| formula | space group | case | functional | remark | result |
|---|---|---|---|---|---|
| L12 Al3Sc Σ5 (310)[001] STGB containing Ag substituted for Al | - | solute coverage 0.95 atoms/nm² | r2SCAN | not checked against measurements | most-stable-site segregation energy, bulk Al3Sc same-site reference, negative when bound -0.55 eV |
| CdTe:As (F-43m, N_As = 4.5×10²⁰ cm⁻³, 3.12% of Te sites) | - | periodically repeated neutral impurities, r2SCAN+rVV10 lattice of the pure host | r2SCAN | not checked against measurements | mean normal strain (εxx + εyy + εzz)/3 on freeing the cell -0.246 %; fractional lattice constant change divided by dopant number density -5.45 Å³; theoretical band gap change due to dopant-induced lattice strain alone 0.024 eV |
| hydroxylated wz-ZnO(10-10) surface bearing 3.0 terminal and 3.0 bridging OH plus 3.0 H2O per nm² | - | reaction O-H* + GaMe3 → O-GaMe2* + CH4 (first ligand exchange), surface supercell of 1.34 nm² | transition-state theory on rev-vdW-DF2//r²SCAN+rVV10 | r2SCAN+rVV10 missed its lab check on barriers | common logarithm of the rate constant in s⁻¹ for the adsorbed reactant to cross the barrier at 300 °C 8.3; common logarithm of the rate constant in s⁻¹ for the adsorbed reactant to cross the barrier at 400 °C 9.0 |
| CH3CHCH2 adsorbed on silicon-terminated PtSi(011) (lattice axes b < a < c) with a precoverage of 15.8 Si per nm² | - | A = 1.58 nm² | rev-vdW-DF2 | this method missed its lab check on clean surfaces; the surface itself rearranges; the search may have missed a lower arrangement of the layer | adsorption energy (negative values indicate binding) -1.81 eV; ΔΔE_ads vs. clean surface (positive = weaker binding) -0.09 eV |
| 2H-MoS2:Ta (P63/mmc, [Ta] = 5.8×10²⁰ cm⁻³, 3.12% of Mo sites) | - | bulk layered compound, periodic impurities in the neutral charge state, lattice vectors from r2SCAN+rVV10 before doping, SOC off | LAK on r²SCAN+rVV10 geometries | not checked against measurements | number of delocalised holes introduced per dopant 1 |
| m-hafnium oxide | - | Ti–N defect pair (Ti(Hf)–N(i)), charge +2, spin 1/2, about C1 symmetry, nucleus: Ti with 7 O at 1.88 to 2.22 Å and 1 N at 2.59 Å, part of the defect, 2.59 Å from the atom with the most spin | r²SCAN on HSE06 geometries | not checked against measurements | ⁴⁷Ti QCC -34.5 MHz |
| amorphous InGaZnO4 surface model (OH coverage = 6.9 nm⁻²) | - | band of the rock of CH3 bonded to Sn (the higher in wavenumber of 2 such; 3 modes per cell) at the reacting site before the step O-SnMe3* + H2O → O-SnMe2(OH)* + CH4 (earlier: SnMe4 binds at O-H and loses Me as CH4), simulation cell of 1.2 nm² | r²SCAN+rVV10 | such values missed their lab check in r2SCAN+rVV10; one small patch, and a learned potential made the glass | intensity-weighted ⟨ν̃_harm⟩ 794 1/cm; ν̃_harm with H replaced by ²H 605 1/cm |
| bixbyite indium oxide | Ia-3 | Al–Zn defect pair (Al(In)–Zn(In)), charge 0, spin 1/2, on the In site with 6 O at a mean 2.18 Å and the In site with 6 O at a mean 2.19 Å, about C1 symmetry, nucleus: In with 6 O at 2.13 to 2.35 Å, 2.35 Å from the atom with the most spin | DD-PBE0 on HSE06 geometries | a lower, rearranged state exists; the isotropic part lacks core polarization | A_iso(¹¹⁵In) -38.9 MHz; ¹¹⁵In anisotropic HF coupling A_aniso (A∥ = A_iso + 2A_aniso) -2.12 MHz |
| O-vacancy defect close to the HfO2-on-GaAs(001) interface (GaAs termination: Ga) | - | 5.7 Å into the amorphous HfO2 from interface 2, the lower cation-terminated (001) face of GaAs against HfO2, at a site bonded to 3 Hf, Fermi level at the VBM of GaAs, against O2 molecules | HISS | one site in one model; not checked against measurements | defect formation energy in charge state 0 6.93 eV |
| Nb4N3 | I4/mmm | Ti migration by the interstitial mechanism | r2SCAN | - | titanium Bader net charge in the minimum-energy state 0.87 e; Ti magnetic moment in the lowest-energy configuration 0 μB; relaxation volume in the lowest-energy state 15.9 Å³; shortest Ti-N distance in the lowest-energy state 2.18 Å; shortest Ti-Nb distance in the lowest-energy state 2.29 Å |
| gaseous NEt3 | - | name: triethylamine | G0W0@ωB97X-D3(BJ)//ωB97X-D3(BJ) | not checked against measurements | electron binding energy of occupied level 13, numbered downward from the highest with degenerate levels taken together 20.1 eV; electron binding energy of occupied level 14, numbered downward from the highest with degenerate levels taken together 21.1 eV; electron binding energy of occupied level 15, numbered downward from the highest with degenerate levels taken together 22.9 eV; electron binding energy of occupied level 16, numbered downward from the highest with degenerate levels taken together 24.2 eV; electron binding energy of occupied level 17, numbered downward from the highest with degenerate levels taken together 28.3 eV |
| AlN(0001)-2x2 (N adatoms, otherwise H-covered) | - | reaction OH* + H* → H2O(g) (recombinative desorption) at an adatom and the nearest rest atom (N-H and Al-OH), surface supercell of 1.00 nm² | HSE06-D3(BJ)//r²SCAN+rVV10 | r2SCAN+rVV10 missed its lab check on barriers; the saddle may be that of another motion | activation energy 2.85 eV |
| Si(100)-(2×1) with Cl-saturated dimers (1 Cl on each dimer Si) | - | one impact of a neutral 25 eV Ne atom, perpendicular incidence, target point 0.1 Å from the highest Si, line 0.75 Å from Cl lying 1.9 Å above the top and 0.10 Å from Si lying at the top, substrate at 0 K, snapshot at the projectile's force maximum | PBEsol on r²SCAN geometries | not checked against measurements; one trajectory, not a mean | relative potential energy (reference: substrate at rest, projectile far from the surface) 11.61 eV |
| CH3CH(CH3)OH(ads) → CH3CH(CH3)O(ads) + H(ads) on Me-amd-precovered (3.1 nm⁻²) Ru(0001) | - | 1.59 nm² cell, Me-amd: N,N'-dimethylacetamidinate | rev-vdW-DF2 | - | dTS(O-H), breaking bond 1.39 Å; magnitude of the imaginary vibrational wavenumber at the saddle point, slab kept rigid 1089 1/cm; Q_ads^TS (Bader, net) -0.43 e; ΔZPE‡ (forward) -0.21 eV |
| Si–N bond cleavage in the silicon nitride cluster model Si(NHSiH3)F2-NHSiH3 by two HF molecules in aqueous solution | - | 1 M pre-complexed etchant, +3 explicit H2O, associative route | PBE0-D3(BJ)/SMD//B3LYP-D4 | this method missed its lab check | Gibbs free energy of the reactant complex relative to the separated reactants at 25 °C 26.7 kJ/mol; ΔG_TS1 referenced to the separate reactants (Si–F bond making and H transfer, T = 25 °C) 45.7 kJ/mol; free energy of intermediate 1 (adduct) at 25 °C with respect to the separated reactants 23.2 kJ/mol; relative free energy at 25 °C of the adduct formed as the second intermediate, with the sum of the isolated reactants set to zero 0.5 kJ/mol; relative Gibbs energy of intermediate 3 (adduct, 25 °C, separated reactants = 0) 19.4 kJ/mol; Gibbs free energy change from the separated reactants to the fourth intermediate (an adduct) at 25 °C -26.8 kJ/mol |
| CuBe | Pm-3m | in shear on (112) along [-1-11], other stresses relaxed | r2SCAN | - | E_strain at shear strain γ = 1.4% 0.3 meV/atom; E_strain at shear strain γ = 3.5% 1.7 meV/atom; E_strain at shear strain γ = 7% 6.1 meV/atom; E_strain at shear strain γ = 10.5% 11.8 meV/atom; E_strain at shear strain γ = 12.2% 15.1 meV/atom; E_strain at shear strain γ = 14% 18.5 meV/atom |